4H-silicon carbide, Fe at an interstitial site (Fe(i)), 4H polytype, neutral, 2 unpaired electrons, averaged over directions | r²SCAN + T-matrix and Boltzmann transport (remark: this method missed its lab check; leaves out scattering by the defect's spin or reorientation; rough, as it's largely extrapolated to long waves; rough, as an atom is too loosely held to be harmonic) | κ_L at 300 K with 1 × 10²¹ defects/cm³ 52.5 W/m·K